DFT results

With DFT-LDA, we obtain for CaLaNiCu [Amm2] a DOS within ~0.2 eV of E_F of 0.763 states/eV per atom and a mean Fermi velocity ⟨v_F⟩ of 3.475 10⁵ m/s. With HSE, we obtain for the (11-20) surface of MoRu7 [P-6m2] (4.1 Å film) a DOS within ~0.2 eV of E_F of 0.727 states/eV per atom. With BEEF-vdW, we obtain for the (110) face of Ag2 In1 Zr1 [Fm-3m, no. 225] (d_slab = 9.5 Å) a DOS within ~0.2 eV of E_F of 0.685 states/eV per atom. Calculations on the (110) face of Mn2 Nb1 Zr1 [P4/mmm, no. 123] (d_slab = 6.5 Å) with r²SCAN yield a DOS within ~0.2 eV of E_F of 0.756 states/eV per atom, a spin polarization around the Fermi energy of -32.01 % and a largest single-site spin moment (m_max) of 2.949 Bohr magnetons. With GGA-PBEsol, we obtain for the (10-10) face of Ta1 Ti2 Zn6 [P6/mmm, no. 191] (d_slab = 6.3 Å) a DOS within ~0.2 eV of E_F of 1.155 states/eV per atom. Calculations on the (100) face of Mn1 Ta1 Ti1 [I4mm, no. 107] (d_slab = 10.6 Å) with GGA-PBEsol yield a DOS within ~0.2 eV of E_F of 0.902 states/eV per atom, a spin polarization around the Fermi energy of 10.27 % and a largest single-site spin moment (m_max) of 3.399 Bohr magnetons. Calculations on the (010) face of Fe1 Ge1 Mn1 [Pmmn, no. 59] (d_slab = 7.5 Å) with PBEsol+SOC yield a DOS within ~0.2 eV of E_F of 0.983 states/eV per atom, a largest single-site spin moment (m_max) of 3.611 Bohr magnetons and a max. abs. orbital moment on a single atom of 0.077 Bohr magnetons. With HISS, we obtain for the (100) surface of Ti5Si [Cmmm] (3.9 Å film) a DOS within ~0.2 eV of E_F of 0.623 states/eV per atom. Calculations on the (110) face of ordered Ta0.5Nb0.5W0.5Mo0.5 [F-43m, no. 216] (d_slab = 4.5 Å) with rMS-RPBEl yield a DOS within ~0.2 eV of E_F of 1.364 states/eV per atom. Calculations on the (110) face of Al1 Cu1 Ir1 Zr1 [F-43m, no. 216] (d_slab = 8.9 Å) with HSEsol yield a DOS within ~0.2 eV of E_F of 0.407 states/eV per atom. With r²SCAN, we obtain for the (001) face of Si6 Ti2 V1 [C222, no. 21] (d_slab = 12.9 Å) a DOS within ~0.2 eV of E_F of 0.527 states/eV per atom. Calculations on the (110) surface of RuPt5 [P4/mmm] (3.9 Å film) with GGA-PBEsol (remark: doubtful) yield a DOS within ~0.2 eV of E_F of 1.473 states/eV per atom. With BLYP, we obtain for Al4 Ir2 Ni1 Pt1 [P4mm, no. 99] a DOS within ~0.2 eV of E_F of 0.258 states/eV per atom. With r²SCAN+D3(BJ), we obtain for a two-dimensional crystal of Mo1 Nb1 Se4 [C2/m, no. 12] (1L) a DOS within ~0.2 eV of E_F of 0.549 states/eV per atom. With BEEF-vdW, we obtain for the (110) face of Cu3 Ru1 Y4 [P4/mmm, no. 123] (d_slab = 4.8 Å) a DOS within ~0.2 eV of E_F of 0.860 states/eV per atom. Calculations on the (110) face of V3 W5 [P4/mmm, no. 123] (d_slab = 10.9 Å) with HISS yield a DOS within ~0.2 eV of E_F of 0.556 states/eV per atom. Calculations on a (101) film of Ca4PtAu (about 12 Å thick ({111} on the underlying cubic axes), with Y for the outermost Ca) with r²SCAN yield a DOS within ~0.2 eV of E_F of 0.926 states/eV per atom. With r²SCAN, we obtain for the (10-10) surface of Cr2Al [P-3m1] (7.0 Å film) a DOS within ~0.2 eV of E_F of 0.960 states/eV per atom. With GGA-PBEsol, we obtain for the (010) face of In1 Pd2 [Pnma, no. 62] (d_slab = 4.2 Å) (remark: doubtful: the cells may differ in a second way, such as a distortion that only some of them made, so their differences needn't come from the stated change) a DOS within ~0.2 eV of E_F of 0.524 states/eV per atom. With DFT-LDA, we obtain for the (11-20) surface of PtPd [P-6m2] (12.2 Å film) (remark: doubtful) a DOS within ~0.2 eV of E_F of 1.996 states/eV per atom. With r²SCAN, we obtain for the (100) face of In1 Ti8 [I4/mmm, no. 139] (d_slab = 4.4 Å) a DOS within ~0.2 eV of E_F of 1.611 states/eV per atom. Calculations on Nb3 Ta2 Zr1 [P4/mmm, no. 123] with GGA-PBEsol yield a DOS within ~0.2 eV of E_F of 1.528 states/eV per atom, a VRH shear modulus G of 38.87 GPa, an aggregate Young's modulus Y (VRH) of 108.0 GPa, a single-crystal elastic constant C11 of 238.5 GPa, a single-crystal elastic constant C12 of 120.5 GPa and a single-crystal elastic constant C13 of 130.5 GPa. Calculations on a (010)-oriented slab of Sn1 Ta5 (≈14-Å-thick layer, film plane {110} in the underlying cubic frame, outermost Ta exchanged for W) with r²SCAN yield a DOS within ~0.2 eV of E_F of 0.716 states/eV per atom. With r²SCAN+rVV10, we obtain for the (110) face of H3 Mg1 Ni2 [Cmce, no. 64] (d_slab = 9.9 Å) a DOS within ~0.2 eV of E_F of 0.249 states/eV per atom. Calculations on Ag1 Ba1 Sn1 [P4/nmm, no. 129] with BEEF-vdW yield a DOS within ~0.2 eV of E_F of 0.681 states/eV per atom. Calculations on the (101) face of Cu4 Rh1 Zn5 [P4/mmm, no. 123] (d_slab = 11.6 Å) with HSE (remark: doubtful) yield a DOS within ~0.2 eV of E_F of 0.282 states/eV per atom. With GGA-PBEsol, we obtain for the (101) surface of YAg8 [I4/mmm] (7.6 Å film) (remark: doubtful) a DOS within ~0.2 eV of E_F of 0.500 states/eV per atom. With GGA-PBEsol, we obtain for a (001)-oriented slab of Bi4 Sc5 Se1 (~15 Å thick, indexed on the ordered crystal's axes, outermost Bi replaced by As) a DOS within ~0.2 eV of E_F of 0.319 states/eV per atom. With DFT-LDA, we obtain for Cr1 Mo1 [Cmmm, no. 65] a DOS within ~0.2 eV of E_F of 0.778 states/eV per atom and a mean Fermi velocity ⟨v_F⟩ of 5.551 10⁵ m/s. With GGA-PBEsol, we obtain for the (100) face of Fe1 Ni5 Pd2 [I4/mmm, no. 139] (d_slab = 5.5 Å) a DOS within ~0.2 eV of E_F of 1.227 states/eV per atom, a spin polarization around the Fermi energy of -66.54 % and a largest single-site spin moment (m_max) of 3.020 Bohr magnetons. With GGA-PBEsol, we obtain for the (11-20) face of ordered Ga0.5Al0.5As [P-3m1, no. 164] (d_slab = 7.5 Å) a DOS within ~0.2 eV of E_F of 0.325 states/eV per atom. With MS-B86bl, we obtain for Cu3 Sn1 [Pm-3m, no. 221] a DOS within ~0.2 eV of E_F of 0.273 states/eV per atom and a mean Fermi velocity ⟨v_F⟩ of 11.07 10⁵ m/s.